Simulation summary

Formula; Symmetry; System; Theory; Result; measured
tetragonal W₂FeB₂; P4/mbm; Cu substituting for Fe, 1 in 6; r²SCAN+rVV10; "density of states within about 0.4 eV of the Fermi energy 0.410 states/eV per atom; degree of spin polarisation around E_F -3.68 %; net spin magnetization integrated over the cell 10.81 μB; largest local spin magnetic moment μ_spin 2.106 μB"; -
tetragonal RuZnSn₄; I4/mcm; neutral Zn on the Ru site, 24-atom cell, from the pure elements; r²SCAN+D3(BJ); defect formation enthalpy ΔH_f 3.11 eV; -
Zn3In2Se6; R3; -; PBEsol; B_0 43 GPa; -
YPd3Au4; Immm; (100) surface, 5.9 Å film; PBEsol; work function φ 4.74 eV; -
hcp Al; P6₃/mmc; substitutional Pb impurity, 1 in 48; r2SCAN; "a-axis lattice constant 2.835 angstrom; c-axis lattice parameter 4.711 angstrom; ⟨d⟩ from the doped site to its 12 NNs 2.967 angstrom; lattice volume change on a per-atom basis 2.387 %"; -
triclinic Pb₅CdSe₃Te₃; P1; neutral Cd on the Te site (next to 6 Pb), 24-atom cell, from the pure elements; PET-OMat-S (machine-learned potential); defect formation enthalpy ΔH_f 1.77 eV; -
monoclinic ordered Al₀.₇₅Ga₀.₂₅As₀.₇₅Sb₀.₂₅; Cm; -; PBEsol; formation energy per atom -0.30 eV per atom; -
γ-Ge₃N₄; -; -; r2SCAN; a-axis lattice constant 8.224 angstrom; a = 8.213 Å (γ, spinel)